| crystal | space group | functional | result |
|---|---|---|---|
| C₄H₁₄Cl₂N₂O₆Zn | C2/c | r2SCAN+rVV10 | electron density-of-states effective mass 4.7 m0; CB effective density of states at room temperature 2.5e+20 cm^-3; energy distance from the lowest conduction band to the next 0.06 eV; hole mass 10 m0; hole DOS effective mass 12 m0; effective DOS Nv (T = 300 K) 1e+21 cm^-3 |
| YMoO4 | C2/c | r2SCAN+U | electron density-of-states effective mass 1.3 m0; CB effective density of states at room temperature 3.9e+19 cm^-3; energy difference from the first conduction band to the next with the same spin 0.83 eV; hole mass 12 m0; hole DOS effective mass 12 m0; effective DOS Nv (T = 300 K) 1.1e+21 cm^-3 |
| Au3NbSe4 | P-43m | r2SCAN+rVV10 | electron density-of-states effective mass 0.23 m0; CB effective density of states at room temperature 2.7e+18 cm^-3; energy distance from the lowest conduction band to the next 1.13 eV; hole mass 0.58 m0; hole DOS effective mass 1.2 m0; effective DOS Nv (T = 300 K) 3.5e+19 cm^-3 |
| C₄H₈O₂ | P1̄ | r2SCAN+rVV10 | electron density-of-states effective mass 11 m0; CB effective density of states at room temperature 9.7e+20 cm^-3; energy distance from the lowest conduction band to the next 0.00 eV; hole mass 5.0 m0; hole DOS effective mass 7.0 m0; effective DOS Nv (T = 300 K) 4.6e+20 cm^-3 |
| Cs₃Li₂PuCl₉ | P3̄m1 | r2SCAN+rVV10 | electron density-of-states effective mass 6.9 m0; CB effective density of states at room temperature 4.6e+20 cm^-3; energy difference from the first conduction band to the next with the same spin 0.19 eV; separation between Ec↑ and Ec↓ 1.07 eV; hole mass 2.9 m0; hole DOS effective mass 6.7 m0 |
| Na₂SrThCl₈ | P2/m | r2SCAN+rVV10 | electron density-of-states effective mass 19 m0; CB effective density of states at room temperature 2.1e+21 cm^-3; energy distance from the lowest conduction band to the next 0.04 eV; hole mass 4.6 m0; hole DOS effective mass 7.8 m0; effective DOS Nv (T = 300 K) 5.5e+20 cm^-3 |
| C₂H₅O₅P | P2₁2₁2₁ | r2SCAN+rVV10 | electron density-of-states effective mass 14 m0; CB effective density of states at room temperature 1.3e+21 cm^-3; energy distance from the lowest conduction band to the next 0.00 eV; hole mass 37 m0; hole DOS effective mass 31 m0; effective DOS Nv (T = 300 K) 4.3e+21 cm^-3 |
| NaCuMg₂F₈ | Cmmm | DFT-r2SCAN | electron density-of-states effective mass 25 m0; CB effective density of states at room temperature 3.2e+21 cm^-3; energy difference from the first conduction band to the next with the same spin 0.35 eV; hole mass 9.4 m0; hole DOS effective mass 13 m0; effective DOS Nv (T = 300 K) 1.1e+21 cm^-3 |
| Al₂MoO₆ | P4₂/mnm | DFT-r2SCAN | electron density-of-states effective mass 1.3 m0; CB effective density of states at room temperature 3.6e+19 cm^-3; energy distance from the lowest conduction band to the next 0.85 eV; hole mass 1.7 m0; hole DOS effective mass 1.7 m0; effective DOS Nv (T = 300 K) 5.8e+19 cm^-3 |
| Cs₂KMoCl₆ | Fm3̄m | r2SCAN+U+rVV10 | electron density-of-states effective mass 1.8 m0; CB effective density of states at room temperature 6.2e+19 cm^-3; energy difference from the first conduction band to the next with the same spin 0.09 eV; hole mass 3.6 m0; hole DOS effective mass 4.3 m0; effective DOS Nv (T = 300 K) 2.2e+20 cm^-3 |
| KTbGeS₄ | P2₁ | r2SCAN+rVV10 | electron density-of-states effective mass 2.6 m0; CB effective density of states at room temperature 1e+20 cm^-3; energy distance from the lowest conduction band to the next 0.31 eV; hole mass 0.89 m0; hole DOS effective mass 2.1 m0; effective DOS Nv (T = 300 K) 7.4e+19 cm^-3 |
| Pb₃SI₃Br | P2₁/m | r2SCAN+rVV10 | electron density-of-states effective mass 0.52 m0; CB effective density of states at room temperature 9.5e+18 cm^-3; energy distance from the lowest conduction band to the next 0.33 eV; hole mass 1.3 m0; hole DOS effective mass 1.2 m0; effective DOS Nv (T = 300 K) 3.4e+19 cm^-3 |
| Fe(CF₃SO₃)₂·6H₂O | P1̄ | r2SCAN+U+rVV10 | electron density-of-states effective mass 17 m0; CB effective density of states at room temperature 1.7e+21 cm^-3; energy difference from the first conduction band to the next with the same spin 0.10 eV; separation between Ec↑ and Ec↓ 0.23 eV; hole DOS effective mass 21 m0; effective DOS Nv (T = 300 K) 2.5e+21 cm^-3 |
| Rb2KInSb2 | Ibam | r2SCAN+rVV10 | electron density-of-states effective mass 0.77 m0; CB effective density of states at room temperature 1.7e+19 cm^-3; energy distance from the lowest conduction band to the next 0.34 eV; hole mass 1.9 m0; hole DOS effective mass 3.0 m0; effective DOS Nv (T = 300 K) 1.3e+20 cm^-3 |
| Ca₄Al₂Si₂O₁₁ | C2 | DFT-r2SCAN | electron density-of-states effective mass 0.52 m0; CB effective density of states at room temperature 9.4e+18 cm^-3; energy distance from the lowest conduction band to the next 0.33 eV; hole mass 2.6 m0; hole DOS effective mass 11 m0; effective DOS Nv (T = 300 K) 9.5e+20 cm^-3 |
| NaGeAsO₅ | C2/c | DFT-r2SCAN | electron density-of-states effective mass 0.39 m0; CB effective density of states at room temperature 6.1e+18 cm^-3; energy distance from the lowest conduction band to the next 2.74 eV; hole mass 3.1 m0; hole DOS effective mass 5.7 m0; effective DOS Nv (T = 300 K) 3.4e+20 cm^-3 |
| Na₂CuPS₄ | I4̄ | DFT-r2SCAN | electron density-of-states effective mass 4.5 m0; CB effective density of states at room temperature 2.4e+20 cm^-3; energy distance from the lowest conduction band to the next 0.39 eV; hole mass 3.7 m0; hole DOS effective mass 8.7 m0; effective DOS Nv (T = 300 K) 6.4e+20 cm^-3 |
| C32H22CuF2N6S4 | C2/m | r2SCAN+rVV10 | electron density-of-states effective mass 8.2 m0; CB effective density of states at room temperature 5.9e+20 cm^-3; energy difference from the first conduction band to the next with the same spin 0.53 eV; separation between Ec↑ and Ec↓ 0.54 eV; hole DOS effective mass 9.2 m0; effective DOS Nv (T = 300 K) 7e+20 cm^-3 |
| V₄O₇F₅ | P1 | r2SCAN+U | electron density-of-states effective mass 8.0 m0; CB effective density of states at room temperature 5.7e+20 cm^-3; energy difference from the first conduction band to the next with the same spin 0.01 eV; hole mass 9.1 m0; hole DOS effective mass 15 m0; effective DOS Nv (T = 300 K) 1.5e+21 cm^-3 |
| VN₃S₂Cl₂ | P1̄ | r2SCAN+rVV10 | electron density-of-states effective mass 11 m0; CB effective density of states at room temperature 9.3e+20 cm^-3; energy distance from the lowest conduction band to the next 0.00 eV; hole mass 4.0 m0; hole DOS effective mass 5.4 m0; effective DOS Nv (T = 300 K) 3.1e+20 cm^-3 |
| CsRb₂NpO₅ | Immm | DFT-r2SCAN | electron density-of-states effective mass 36 m0; CB effective density of states at room temperature 5.5e+21 cm^-3; energy distance from the lowest conduction band to the next 0.64 eV; hole mass 3.8 m0; hole DOS effective mass 4.5 m0; effective DOS Nv (T = 300 K) 2.4e+20 cm^-3 |
| Nd₂ONBr | P3m1 | DFT-r2SCAN | electron density-of-states effective mass 0.81 m0; CB effective density of states at room temperature 1.8e+19 cm^-3; energy distance from the lowest conduction band to the next 1.62 eV; hole mass 3.6 m0; hole DOS effective mass 13 m0; effective DOS Nv (T = 300 K) 1.1e+21 cm^-3 |
| Cs₃TbF₆ | Fm3̄m | DFT-r2SCAN | electron density-of-states effective mass 0.48 m0; CB effective density of states at room temperature 8.4e+18 cm^-3; energy distance from the lowest conduction band to the next 1.25 eV; hole mass 1.4 m0; hole DOS effective mass 20 m0; effective DOS Nv (T = 300 K) 2.3e+21 cm^-3 |
| C₁₃H₁₂N₂O₂ | P1̄ | r2SCAN+rVV10 | electron density-of-states effective mass 11 m0; CB effective density of states at room temperature 9e+20 cm^-3; energy distance from the lowest conduction band to the next 0.23 eV; hole mass 7.7 m0; hole DOS effective mass 8.2 m0; effective DOS Nv (T = 300 K) 5.9e+20 cm^-3 |
| C₁₀H₂Cl₄F₃NO₂ | P1̄ | r2SCAN+rVV10 | electron density-of-states effective mass 11 m0; CB effective density of states at room temperature 8.7e+20 cm^-3; energy distance from the lowest conduction band to the next 0.00 eV; hole mass 6.3 m0; hole DOS effective mass 7.6 m0; effective DOS Nv (T = 300 K) 5.3e+20 cm^-3 |
| CsBiHg2S4 | I222 | r2SCAN+rVV10 | electron density-of-states effective mass 0.95 m0; CB effective density of states at room temperature 2.3e+19 cm^-3; energy distance from the lowest conduction band to the next 0.63 eV; hole mass 3.4 m0; hole DOS effective mass 8.3 m0; effective DOS Nv (T = 300 K) 6e+20 cm^-3 |
| CrSnO₄ | P2₁/c | r2SCAN+U | electron density-of-states effective mass 2.1 m0; CB effective density of states at room temperature 7.7e+19 cm^-3; energy difference from the first conduction band to the next with the same spin 0.21 eV; separation between Ec↑ and Ec↓ 1.81 eV; hole mass 2.8 m0; hole DOS effective mass 3.1 m0 |
| Sr₂PaScBi₄ | P2/m | r2SCAN+rVV10 | electron density-of-states effective mass 1.4 m0; CB effective density of states at room temperature 4.3e+19 cm^-3; energy distance from the lowest conduction band to the next 0.00 eV; hole mass 0.73 m0; hole DOS effective mass 1.4 m0; effective DOS Nv (T = 300 K) 4.1e+19 cm^-3 |
| Sr₂BiCuO₆ | C2/m | DFT-r2SCAN | electron density-of-states effective mass 7.3 m0; CB effective density of states at room temperature 5e+20 cm^-3; energy distance from the lowest conduction band to the next 1.58 eV; hole mass 1.7 m0; hole DOS effective mass 1.9 m0; effective DOS Nv (T = 300 K) 6.6e+19 cm^-3 |
| AgHgAlF6 | P-31c | DFT-r2SCAN | electron density-of-states effective mass 0.58 m0; CB effective density of states at room temperature 1.1e+19 cm^-3; energy distance from the lowest conduction band to the next 0.97 eV; hole mass 8.2 m0; hole DOS effective mass 25 m0; effective DOS Nv (T = 300 K) 3.2e+21 cm^-3 |
| Hg₂CdSeS₂ | Cmc2₁ | r2SCAN+rVV10 | electron density-of-states effective mass 0.040 m0; CB effective density of states at room temperature 2e+17 cm^-3; energy distance from the lowest conduction band to the next 1.62 eV; hole mass 1.0 m0; hole DOS effective mass 1.2 m0; effective DOS Nv (T = 300 K) 3.4e+19 cm^-3 |
| YBO3 | R-3c | DFT-r2SCAN | electron density-of-states effective mass 2.4 m0; CB effective density of states at room temperature 9.6e+19 cm^-3; energy distance from the lowest conduction band to the next 0.42 eV; hole mass 2.1 m0; hole DOS effective mass 5.3 m0; effective DOS Nv (T = 300 K) 3.1e+20 cm^-3 |